Calculated properties

With RPBE, we obtain for an unsaturated bond on a Si atom bonded to three C atoms, close to the interface of SiO2 on 4H-SiC(11-20) (0.8 Å into the 4H-SiC from interface 1, total charge 0, reaction: Si-H + H2O → Si-OH + H2) (remark: one path at one site in one model; the reactants have a lower arrangement; the products have a lower arrangement; not checked against measurements) a reaction energy of 1.19 eV.